DFT results

RPBE//rev-vdW-DF2 run on Al(EtCp)I adsorbed on Al/Co-terminated CoAl(110) (remark: the same calculation in rev-vdW-DF2 missed its lab check) finished: formation energy (against Al(s), CH4(g), HI(g) and H2(g)) = 5.77 eV
HISS run on interstitial O in amorphous In-Zn oxide (In:Zn = 5:1), at a site where it rests at charge 0 as a peroxide ion, with O bonded to Zn at 1.98 Å, Zn at 2.05 Å, In at 2.22 Å, and O bonded to Zn at 2.01 Å, In at 2.42 Å, In at 2.44 Å, Fermi level at the conduction band minimum, against ½O2 (remark: a learned potential made the glass; not checked against measurements, and a related check on crystals missed; one site in one model; includes a lasting rearrangement of the glass) finished: formation energy (charge -2) = -1.01 eV
optB88-vdW//rev-vdW-DF2 run on Ru(10-15) with adsorbed cyclo-C(CHC)CCCHCH (remark: the same calculation in rev-vdW-DF2 missed its lab check) finished: formation energy (against CH4(g) and H2(g)) = 6.85 eV
rev-vdW-DF2 run on SiClCH2CHCH2 adsorbed on the Co/Si-terminated CoSi(100) surface (remark: this method missed its lab check) finished: formation energy (against CH4(g), SiH4(g), HCl(g) and H2(g)) = 0.03 eV
DD-PBE0 run on single N2 molecule in an interstitial position in low-density (4.75 g/cm³) amorphous InGaZnO4, at a site beside a void where it rests at charge 0 as an N2 molecule, with N bonded to no metal, and N bonded to no metal, Fermi level at the conduction band minimum, against N2 gas (remark: a learned potential made the glass; not checked against measurements; without dispersion; one site in one model) finished: formation energy (charge 0) = -0.03 eV
r²SCAN+rVV10//rev-vdW-DF2 run on SiI2CH3 adsorbed on Si-terminated ZrSi2(021) (axes c < a < b) (remark: the same calculation in rev-vdW-DF2 missed its lab check) finished: formation energy (against CH4(g), SiH4(g), HI(g) and H2(g)) = -2.74 eV
HSE run on O interstitial near the amorphous Al2O3/amorphous InGa3Zn2O8 interface, 2.9 Å into the amorphous Al2O3 from interface 2, bonded to 4 Al at charge +2, bonded to 3 Al at charge -2, Fermi level at the VBM of amorphous InGa3Zn2O8, against O2 molecules (remark: one site in one model; the defect moves or rebonds away from this site; not checked against measurements) finished: formation energy (charge +2) = -0.61 eV
optB88-vdW//rev-vdW-DF2 run on Ir(CO)3 adsorbed on Al/Ir-terminated IrAl(110) (remark: the same calculation in rev-vdW-DF2 missed its lab check) finished: formation energy (against Ir(s), CH4(g), H2O(g) and H2(g)) = 3.46 eV
RPBE//rev-vdW-DF2 run on atomic P adsorbed on Mo/N-terminated β-Mo2N(001) (remark: the same calculation in rev-vdW-DF2 missed its lab check) finished: formation energy (against PH3(g) and H2(g)) = -2.02 eV
HISS run on V_O near the a-SiO2/a-InGaZnO4 interface, model 2, 4.4 Å into the amorphous SiO2 from interface 2, at a site bonded to 2 Si, Fermi level at the VBM of amorphous InGaZnO4, against O2 molecules (remark: one site in one model; not checked against measurements) finished: formation energy (charge +2) = 1.29 eV, formation energy (charge +1) = 4.52 eV, formation energy (charge 0) = 5.51 eV
RPBE//rev-vdW-DF2 run on Ni(EtCp) adsorbed on Al/Ni-terminated NiAl(110) (remark: the same calculation in rev-vdW-DF2 missed its lab check) finished: formation energy (against Ni(s), CH4(g) and H2(g)) = 7.75 eV
rev-vdW-DF2 run on adsorbed CH3CH2CHC on Ni(111) (remark: this method missed its lab check) finished: formation energy (against CH4(g) and H2(g)) = 2.94 eV
DD-PBE0 run on O interstitial in amorphous In-Ga-Zn-O (In:Ga:Zn = 1:3:6), at a site where it rests at charge 0 as a peroxide ion, with O bonded to Zn at 1.96 Å, Zn at 1.98 Å, and O bonded to Zn at 2.01 Å, Zn at 2.07 Å, Fermi level at the conduction band minimum, against ½O2 (remark: a learned potential made the glass; not checked against measurements, and a related check on crystals missed; one site in one model) finished: formation energy (charge -2) = -2.34 eV
RPBE//rev-vdW-DF2 run on ScCpCl adsorbed on Sc/Si-terminated ScSi(010) (axes c < a < b) (remark: the same calculation in rev-vdW-DF2 missed its lab check; the program warned about an electronic state) finished: formation energy (against Sc(s), CH4(g), HCl(g) and H2(g)) = 2.91 eV
HSE run on an O vacancy in amorphous In-Ga-Zn oxide (In:Ga:Zn = 1:2:1), mean over 4 sites with 1 In + 2 Ga + 1 Zn around the O site, Fermi level at the conduction band minimum, against ½O2 (remark: a learned potential made the glass; not checked against measurements) finished: formation energy (charge 0) = 3.56 eV
RPBE//rev-vdW-DF2 run on adsorbed SiHF on Rh(211) (remark: the same calculation in rev-vdW-DF2 missed its lab check; some starts fell apart, so it may be short-lived) finished: formation energy (against HF(g), SiH4(g) and H2(g)) = -2.48 eV
optB88-vdW//rev-vdW-DF2 run on adsorbed CH3CH(CH3)NC(CH3)(O)NCH(CH3)CH3 on Co(0001) (remark: the same calculation in rev-vdW-DF2 missed its lab check) finished: formation energy (against CH4(g), NH3(g), H2O(g) and H2(g)) = 6.34 eV
optB88-vdW//rev-vdW-DF2 run on CHCHCHCCH adspecies on the Si termination of NiSi2(111) (remark: the same calculation in rev-vdW-DF2 missed its lab check) finished: formation energy (against CH4(g) and H2(g)) = 6.24 eV
HSE06 (relaxed in HSE06) run on one added water molecule (whole or as two hydroxyls) in amorphous In-Zn oxide (In:Zn = 1:2), at a site beside a void where it rests at charge 0 as two hydroxyls, with O bonded to Zn at 1.96 Å, Zn at 1.99 Å, In at 2.21 Å, and O bonded to Zn at 1.95 Å, Zn at 2.11 Å, Fermi level at the conduction band minimum, against water vapour (remark: a learned potential made the glass; not checked against measurements, and a related check on crystals missed; without dispersion; one site in one model) finished: formation energy (charge 0) = -0.66 eV
RPBE//rev-vdW-DF2 run on CH3NH adsorption on Ni-terminated δ-Ni2Si(100), axes ordered b < a < c (remark: the same calculation in rev-vdW-DF2 missed its lab check) finished: formation energy (against CH4(g), NH3(g) and H2(g)) = 0.85 eV
HSE06 (relaxed in HSE06) run on Cl interstitial in amorphous In-Ga-Zn-O (In:Ga:Zn = 2:1:1), at a site where it rests at charge -1 as a chloride ion, with Cl bonded to Zn at 2.33 Å, Zn at 2.60 Å, Fermi level at the conduction band minimum, against ½Cl2 (remark: a learned potential made the glass; not checked against measurements; one site in one model) finished: formation energy (charge -1) = -1.18 eV
RPBE//rev-vdW-DF2 run on CH3CHCH adspecies on the Si termination of NbSi2(10-12) (remark: the same calculation in rev-vdW-DF2 missed its lab check) finished: formation energy (against CH4(g) and H2(g)) = 2.89 eV
DD-PBE0 run on N on O's site in amorphous In-Ga-Zn oxide (In:Ga:Zn = 10:1:1), at an O site originally bonded to Ga at 1.84 Å, In at 2.04 Å, In at 2.14 Å, Fermi level at the conduction band minimum, against ½N2 and ½O2 (remark: a learned potential made the glass; not checked against measurements, and a related check on crystals missed; a single hole may be bound too weakly; one site in one model) finished: formation energy (charge 0) = 4.71 eV
optB88-vdW//rev-vdW-DF2 run on CHCHCHCHCC* on Si-terminated t-WSi2(112) (remark: the same calculation in rev-vdW-DF2 missed its lab check; the surface itself rearranges) finished: formation energy (against CH4(g) and H2(g)) = 6.85 eV
HISS run on F on O's site in amorphous In-Ga oxide (In:Ga = 3:1), at an O site originally bonded to Ga at 1.84 Å, Ga at 1.98 Å, In at 2.24 Å, In at 2.43 Å, Fermi level at the conduction band minimum, against ½F2 and ½O2 (remark: a learned potential made the glass; not checked against measurements; one site in one model) finished: formation energy (charge +1) = -0.66 eV, formation energy (charge -1) = 1.54 eV
HISS run on interstitial hydrogen near the interface between SiO2 and Si(110), 0.1 Å into the Si from interface 2, bonded to 2 Si at charge +1, bonded to 1 Si at charge -1, Fermi level at the VBM of Si, against H2 molecules (remark: one site in one model; its depth differs with its charge; not checked against measurements) finished: formation energy (charge +1) = 0.34 eV
r²SCAN run on one N atom replacing one O atom in amorphous In-Ga-Zn oxide (In:Ga:Zn atomic ratio 1:1:2), at an O site originally bonded to Ga at 1.88 Å, Zn at 2.02 Å, Zn at 2.07 Å, Zn at 2.08 Å, Fermi level at the conduction band minimum, against ½N2 and ½O2 (remark: a learned potential made the glass; not checked against measurements, and a related check on crystals missed; one site in one model; may include the glass's own relaxation; the holes would rather be in the valence band) finished: formation energy (charge +1) = 6.03 eV
HISS run on one F atom replacing one O atom in amorphous In-Ga oxide (In:Ga atomic ratio 1:5), at an O site originally bonded to Ga at 1.85 Å, Ga at 1.86 Å, In at 2.18 Å, Fermi level at the conduction band minimum, against ½F2 and ½O2 (remark: a learned potential made the glass; not checked against measurements; one site in one model) finished: formation energy (charge +1) = 0.08 eV, formation energy (charge -1) = 0.28 eV
optB88-vdW//rev-vdW-DF2 run on atomic carbon adsorbed on iridium (111) (remark: the same calculation in rev-vdW-DF2 missed its lab check) finished: formation energy (against CH4(g) and H2(g)) = 1.46 eV
RPBE//rev-vdW-DF2 run on adsorbed MoHCl4 on Mo(110) (remark: the same calculation in rev-vdW-DF2 missed its lab check; some starts fell apart, so it may be short-lived) finished: formation energy (against Mo(s), HCl(g) and H2(g)) = -3.64 eV
HSE run on one H2O inserted into the amorphous In2O3 network as either an intact molecule or a pair of hydroxyls, at a site beside a void where it rests at charge 0 as two hydroxyls, with O bonded to In at 2.16 Å, In at 2.29 Å, In at 2.31 Å, and O bonded to In at 2.12 Å, In at 2.24 Å, In at 2.63 Å, Fermi level at the conduction band minimum, against water vapour (remark: a learned potential made the glass; not checked against measurements, and a related check on crystals missed; without dispersion; one site in one model) finished: formation energy (charge 0) = -1.47 eV
rev-vdW-DF2 run on Sc(C2H4)I2 adsorbed on the Al/Sc-terminated Al3Sc(111) surface (remark: this method missed its lab check) finished: formation energy (against Sc(s), CH4(g), HI(g) and H2(g)) = -3.77 eV